DFT results

## BAl<sub>2</sub>PAs<sub>2</sub> [Imm2]
DFT-PBEsol results
effective mass of electrons: 0.34 mₑ

## scheelite-type NaReO<sub>4</sub>, +2.4% (001) biaxial strain
WC results
effective mass of electrons: 3.48 mₑ

## NaTlZn<sub>2</sub>F<sub>6</sub> [Pmm2], P = 7.5 GPa
WC results
effective mass of electrons: 0.58 mₑ

## Zr2As3NS12 [Pm]
DFT-r2SCAN results
effective mass of electrons: 0.77 mₑ

## Ge4SSe2Te [Pm]
DFT (LDA) results
effective mass of electrons: 0.25 mₑ

## NaNO2 [Imm2], +1.6% uniaxial strain along [010]
DFT-r2SCAN results
effective mass of electrons: 2.87 mₑ

## CuAlSiO4 [I212121], at 3 GPa
DFT-r2SCAN results
effective mass of electrons: 0.46 mₑ

## SnSi<sub>7</sub>C<sub>8</sub> [Pm], +1.5% (001) biaxial strain
DFT-PBE results
remark: doubtful: the result may have an error that comes from the set-up or the analysis
effective mass of electrons: 0.35 mₑ